First-principles data

[transition-state theory on r2SCAN+rVV10] clean copper (111) surface, (1-ethyl-1,4-cyclohexadiene)(ethylbenzene)ruthenium adsorbed on a full inhibitor layer of butanethiol (bound by BuSH → C4H9S* + ½ H2; 6.1 per nm²), less one molecule per cell,, supercell area of 1.48 nm² (remark: not checked against measurements; with estimated vibrations): log10 of the first-order rate constant for molecular desorption in s⁻¹ at 150 °C = 12.3
[transition-state theory on optB88-vdW//r2SCAN+rVV10] clean TiN(100) surface, (cyclopentadienyl)indium adsorbed on a full inhibitor layer of butanethiol (bound by BuSH → C4H9S* + ½ H2; 5.6 per nm²), less one molecule per cell,, supercell area of 1.78 nm² (remark: not checked against measurements; its electronic state is in doubt; the reference layer relaxed to a lower form; with estimated vibrations): log10 of the first-order rate constant for molecular desorption in s⁻¹ at 150 °C = 11.4, log10 of the first-order rate constant for molecular desorption in s⁻¹ at 250 °C = 12.3, log10 of the first-order rate constant for molecular desorption in s⁻¹ at 350 °C = 12.9
[transition-state theory on rev-vdW-DF2//r2SCAN+rVV10] a-SiO₂ with a surface OH coverage of 4.1 per nm², MoO2Cl2 adsorbed on a full inhibitor layer of (dimethylamino)dimethyl(3,3,3-trifluoropropyl)silane (bound by SiMe2(C2H4CF3)(NMe2) + H* → SiC5H10F3* + C2H7N; 2.1 per nm²), less one molecule per cell,, supercell area of 1.45 nm² (remark: not checked against measurements; one patch of a glass that a learned potential made; the slab has a lower form; with estimated vibrations): log10 of the first-order rate constant for molecular desorption in s⁻¹ at 250 °C = 12.8
[transition-state theory on rev-vdW-DF2//r2SCAN+rVV10] amorphous HfO2 with 6.7 OH per nm², HfCl4 adsorbed on a full inhibitor layer of butanoic acid (bound by nPrCOOH + OH* → C4H7O2* + H2O; 5.0 per nm²), 1.19 nm² cell (remark: not checked against measurements; one patch of a glass that a learned potential made; with estimated vibrations): log10 of the first-order rate constant for molecular desorption in s⁻¹ at 150 °C = 12.9
[transition-state theory on rev-vdW-DF2//r2SCAN+rVV10] clean tungsten (110) surface, tris(cyclopentadienyl)lanthanum adsorbed on a full inhibitor layer of butanethiol (bound by BuSH → C4H9S* + ½ H2; 6.1 per nm²), supercell area of 1.48 nm² (remark: not checked against measurements; with estimated vibrations): log10 of the first-order rate constant for molecular desorption in s⁻¹ at 150 °C = 12.5
[transition-state theory on r2SCAN+rVV10] bare Ru(0001), HfCl4 adsorbed on a full inhibitor layer of octylphosphonic acid (bound by OctPO3H2 → PC8H18O3* + ½ H2; 5.7 per nm²), 1.57 nm² cell (remark: not checked against measurements; with estimated vibrations): log10 of the first-order rate constant for molecular desorption in s⁻¹ at 150 °C = 12.8